When the gas-phase reaction TaF4Cl → TaF4 + Cl is calculated with a collision-limit estimate on ωB97M-V//PBE0-D3(BJ) (remark: not checked against measurements), the log10 k∞ (s⁻¹), upper bound, 200 °C is -28.3, the log10 k∞ (s⁻¹), upper bound, 300 °C is -20.4 and the log10 k∞ (s⁻¹), upper bound, 400 °C is -14.8. We ran a collision-limit estimate on ωB97M(2)//PBE0-D3(BJ) on the gas-phase reaction Sn(OEt)2 → Sn(OEt) + OEt (remark: not checked against measurements) and found that its log10 k∞ (s⁻¹), upper bound, 200 °C is -18.7, its log10 k∞ (s⁻¹), upper bound, 300 °C is -11.9 and its log10 k∞ (s⁻¹), upper bound, 400 °C is -7.2. We ran a collision-limit estimate on ωB97M(2)//PBE0-D3(BJ) on the gas-phase reaction GaF3(NH3) → GaF3 + NH3 (remark: not checked against measurements) and found that its log10 k∞ (s⁻¹), upper bound, 200 °C is 0.3, its log10 k∞ (s⁻¹), upper bound, 300 °C is 3.2 and its log10 k∞ (s⁻¹), upper bound, 400 °C is 5.2. We ran a collision-limit estimate on ωB97M-V//PBE0-D3(BJ) on the gas-phase reaction SnMe3(CF3) → SnMe3 + CF3 (remark: not checked against measurements) and found that its log10 k∞ (s⁻¹), upper bound, 200 °C is -14.2, its log10 k∞ (s⁻¹), upper bound, 300 °C is -8.4 and its log10 k∞ (s⁻¹), upper bound, 400 °C is -4.3. We ran a collision-limit estimate on ωB97M-V//PBE0-D3(BJ) on the gas-phase reaction Te(SiMe3)Cl → TeCl + SiMe3 (remark: not checked against measurements; spin-orbit coupling is treated only roughly) and found that its log10 k∞ (s⁻¹), upper bound, 200 °C is -12.7, its log10 k∞ (s⁻¹), upper bound, 300 °C is -7.3 and its log10 k∞ (s⁻¹), upper bound, 400 °C is -3.6. When the gas-phase reaction GeMe3(SH) → GeMe3 + SH is calculated with a collision-limit estimate on r2SCAN-D4//PBE0-D3(BJ) (remark: not checked against measurements), the log10 k∞ (s⁻¹), upper bound, 200 °C is -19.9, the log10 k∞ (s⁻¹), upper bound, 300 °C is -13.4 and the log10 k∞ (s⁻¹), upper bound, 400 °C is -8.9. When the gas-phase reaction Mn(SiH3)(CO)5 → Mn(SiH3)(CO)4 + CO is calculated with a collision-limit estimate on ωB97M-V//PBE0-D3(BJ) (remark: not checked against measurements), the log10 k∞ (s⁻¹), upper bound, 200 °C is -1.0, the log10 k∞ (s⁻¹), upper bound, 300 °C is 2.3 and the log10 k∞ (s⁻¹), upper bound, 400 °C is 4.6. When the gas-phase reaction Ir(hfac)(C2H4)2 → Ir(hfac)(C2H4) + C2H4 (hfac: hexafluoroacetylacetonato) is calculated with a collision-limit estimate on ωB97M-V//PBE0-D3(BJ) (remark: not checked against measurements), the log10 k∞ (s⁻¹), upper bound, 200 °C is -5.7, the log10 k∞ (s⁻¹), upper bound, 300 °C is -1.3 and the log10 k∞ (s⁻¹), upper bound, 400 °C is 1.7. We ran a collision-limit estimate on ωB97M-V//PBE0-D3(BJ) on the gas-phase reaction CoCl2(AsH3) → CoCl2 + AsH3 (remark: not checked against measurements) and found that its log10 k∞ (s⁻¹), upper bound, 200 °C is 10.9, its log10 k∞ (s⁻¹), upper bound, 300 °C is 11.7 and its log10 k∞ (s⁻¹), upper bound, 400 °C is 12.3. We ran a collision-limit estimate on r2SCAN-D4//PBE0-D3(BJ) on the gas-phase reaction SnMe3(nBu) → SnMe3 + nBu (remark: not checked against measurements) and found that its log10 k∞ (s⁻¹), upper bound, 200 °C is -7.5, its log10 k∞ (s⁻¹), upper bound, 300 °C is -2.7 and its log10 k∞ (s⁻¹), upper bound, 400 °C is 0.6. We ran a collision-limit estimate on ωB97M-V//PBE0-D3(BJ) on the gas-phase reaction [AlH2(NH2)]2 → 2 AlH2(NH2) (remark: not checked against measurements) and found that its log10 k∞ (s⁻¹), upper bound, 200 °C is -6.3, its log10 k∞ (s⁻¹), upper bound, 300 °C is -1.9 and its log10 k∞ (s⁻¹), upper bound, 400 °C is 1.2. When the gas-phase reaction Mg(acac)2(PMe3) → Mg(acac)2 + PMe3 (acac: acetylacetonato) is calculated with a collision-limit estimate on ωB97M(2)//PBE0-D3(BJ) (remark: not checked against measurements; at the collision or kT/h limit), the log10 k∞ (s⁻¹), upper bound, 200 °C is 13.0. When the gas-phase reaction [Y(OH)3]2 → 2 Y(OH)3 is calculated with a collision-limit estimate on CCSD(T)//PBE0-D3(BJ) (remark: not checked against measurements), the log10 k∞ (s⁻¹), upper bound, 200 °C is -12.2, the log10 k∞ (s⁻¹), upper bound, 300 °C is -6.9 and the log10 k∞ (s⁻¹), upper bound, 400 °C is -3.1. We ran a collision-limit estimate on ωB97M(2)//PBE0-D3(BJ) on the gas-phase reaction SeMeCl → SeCl + Me (remark: not checked against measurements) and found that its log10 k∞ (s⁻¹), upper bound, 200 °C is -11.9, its log10 k∞ (s⁻¹), upper bound, 300 °C is -6.8 and its log10 k∞ (s⁻¹), upper bound, 400 °C is -3.3. When the gas-phase reaction SeCl → Se + Cl is calculated with a collision-limit estimate on ωB97M-V//PBE0-D3(BJ) (remark: not checked against measurements), the log10 k∞ (s⁻¹), upper bound, 200 °C is -14.2, the log10 k∞ (s⁻¹), upper bound, 300 °C is -9.2 and the log10 k∞ (s⁻¹), upper bound, 400 °C is -5.6. We ran a collision-limit estimate on r2SCAN-D4//PBE0-D3(BJ) on the gas-phase reaction MoF3 → MoF2 + F (remark: not checked against measurements) and found that its log10 k∞ (s⁻¹), upper bound, 200 °C is -41.4, its log10 k∞ (s⁻¹), upper bound, 300 °C is -31.2 and its log10 k∞ (s⁻¹), upper bound, 400 °C is -24.0.